Calculated properties

MgScHfTiO6 (R3) by r²SCAN (remark: the magnetic order is undecided) → magnetic moment per atom 0.10 Bohr magnetons per atom
PtTiF7 (P-1) by r2SCAN+rVV10 → formation energy per atom -2.55 eV per atom
Ag2S2O5 (Imm2) by r2SCAN+rVV10 → formation energy per atom -0.82 eV per atom
Mn4AsPo2 (I4/mmm) by r²SCAN → magnetic moment per atom 0.00 Bohr magnetons per atom
BaZnPtTe3 (Pmc21) by r²SCAN → atomic volume 30.2 Å^3/atom
ordered LaDyMgIn0.5Al0.5 (P-4m2) by r²SCAN → K_0 49 GPa
(10-11) Ti2Mn2GaC3 surface (P6_3/mmc) by r²SCAN → E_surf 1.99 J/m²
Al4GeC2 (R-3m) by r²SCAN → formation energy per atom 0.11 eV per atom